Computed values

clean Si-Co-Si trilayer-terminated CoSi2(111), surface Si atom (bonded to 3 Co and 3 Si, and to N of the adsorbate; 0.1 Å below the adsorbate-free surface's top heavy atom) beside intact adsorbed pyridine, θ = 0.91 nm⁻²
functional: r2SCAN ΔSCF on r2SCAN+rVV10 geometries
remark: its lab check passed, but had no case like this
binding energy E_b of the silicon 2p3/2 level with respect to the Fermi energy after calibration to one experimental line: 99.50 eV
E_B(Si 2p3/2) − E_B(substrate Si 2p3/2): 0.11 eV
ΔBE_initial(Si 2p3/2) vs. substrate peak: 0.14 eV
final-state (screening) contribution to the Si 2p3/2 binding energy shift from the substrate line: -0.03 eV

amorphous SiO2 with 4.1 OH per nm², Si atom (in Cl3Si2; bonded to 3 Cl and Si) of the adsorbed product of the step O-H* + (O)2Si(SiCl3)Cl* → (O)3Si(SiCl3)* + HCl (earlier: Si2Cl6 binds at O-H and loses Cl as HCl, then the grafted group loses Cl as HCl to another O-H; SiCl3 = trichlorosilyl), coverage 0.69 per nm²
functional: r2SCAN ΔSCF on r2SCAN+rVV10 geometries
remark: its lab check passed, but had no case like this; one small patch, and a learned potential made the glass; the surface is metastable, as it has a lower form; the product may have lower forms
Si 2p3/2 core ionization energy (relative to the vacuum level of the surface with no adsorbate, calibrated using one experimental peak): 108.56 eV
E_B(Si 2p3/2) − E_B(substrate Si 2p3/2): -0.30 eV
ΔBE_initial(Si 2p3/2) vs. substrate peak: 0.26 eV
final-state (screening) contribution to the Si 2p3/2 binding energy shift from the substrate line: -0.56 eV

clean TiN(100) slab, Si atom (in C4H12NSi; bonded to N and 2 C, and to Ti of the surface) of the adsorbed product of the step SiMe2(NMe2)2 → SiMe2(NMe2)* + NMe2*, θ = 0.86 nm⁻²
functional: r2SCAN ΔSCF on r2SCAN+rVV10 geometries
remark: its lab check passed, but had no case like this; the product may have lower forms; the hole is probably overscreened in this small cell
binding energy E_b of the silicon 2p3/2 level with respect to the Fermi energy after calibration to one experimental line: 100.08 eV

(2×1)-reconstructed Si(100) surface with one Si–NH2 and one Si–H per dimer, all Si–NH2 on the same side of the row, surface Si atom (bonded to H and 2 Si, and to O of the adsorbate; 1.6 Å below the adsorbate-free surface's top heavy atom) beside reacted MoO2Cl2 (split into Cl2MoO (on N) and O (on Si)), θ = 0.85 nm⁻²
functional: r2SCAN ΔSCF on r2SCAN+rVV10 geometries
remark: its lab check passed, but had no case like this; other products may be lower
Si 2p3/2 core ionization energy (relative to the vacuum level of the surface with no adsorbate, calibrated using one experimental peak): 104.51 eV
E_B(Si 2p3/2) − E_B(substrate Si 2p3/2): 1.26 eV
ΔBE_initial(Si 2p3/2) vs. substrate peak: 0.63 eV
final-state (screening) contribution to the Si 2p3/2 binding energy shift from the substrate line: 0.63 eV